Simulation summary

| compound | case | functional | remark | result |
|---|---|---|---|---|
| reaction Ru(cod)(CO)3* → Ru(CO)3* + cod* on Ru(0001) precovered with 1.3 cod per nm² | 1.59 nm² cell, cod: 1,5-cyclooctadiene | harmonic transition-state theory on rev-vdW-DF2 | this method missed its lab check on clean surfaces' barriers; only an estimate, as no saddle converged; may be too fast, as any rise to the separated fragments isn't counted | log10(reaction probability per collision from the gas) at 300 °C, site blocking by the layer ignored 0.0 |
| reaction Ir(C2H4)2(acac)* → Ir(C2H4)2* + acac* on Ir(211) precovered with 4.4 Al per nm² | 1.82 nm² cell, acac: acetylacetonate | harmonic transition-state theory on RPBE//rev-vdW-DF2 | the barrier may be far too high, as the path may not begin at the reactant's lowest pose; no saddle was found on the path; may be too fast, as any rise to the separated fragments isn't counted | log10 of the reactive sticking coefficient at 300 °C -0.2 |
| (CH<sub>3</sub>)<sub>3</sub>CNH<sub>2</sub>(ad) → CH<sub>3</sub>C(CH<sub>2</sub>)(CH<sub>3</sub>)NH<sub>2</sub>(ad) + H(ad) on Cp/Mo(110) (Cp precoverage 2.3 × 10¹⁴ cm⁻²) | periodic surface cell of 1.75 square nanometres | harmonic transition-state theory on rev-vdW-DF2 | this method missed its lab check on clean surfaces' barriers; any barrier to entering the layer is left out; may be too fast, as any rise to the separated fragments isn't counted | log10(reaction probability per collision from the gas) at 300 °C, site blocking by the layer ignored -1.6 |